- TaPd2Cu in I4/mmm: mBEEF (remark: doubtful: it includes the strain energy of another functional's geometry) formation energy -0.35 eV per atom
- W2IrRh3Al2 in I4mm: RPA@r2SCAN formation energy -0.62 eV per atom